| compound | symmetry | functional | remark | enthalpy of mixing ΔH_mix from the Cm end members Ge₂BiSbTe₅ and Ge₂InSbTe₅ [meV per atom] |
|---|---|---|---|---|
| Ge₄InBiSb₂Te₁₀ | No. 6 | r2SCAN | doubtful: it includes the strain energy of another functional's geometry | 2.568 |